## amorphous SiO2 with 4.1 F per nm², surface O atom (bonded to Si, and to C of the adsorbate; 1.7 Å below the adsorbate-free surface's top heavy atom) beside reacted CF2 (inserted into a surface Si-O bond), coverage 0.69 per nm²
HSE06 ΔSCF on r²SCAN+rVV10 geometries results
remark: its lab check passed, but had no case like this; one small patch, and a learned potential made the glass; the surface is metastable, as it has a lower form; other products may be lower
binding energy E_b of the oxygen 1s level with respect to the vacuum level of the surface without adsorbates (calibrated to one measured line): 539.34 eV
ΔE_B(O 1s) relative to the substrate line: 0.54 eV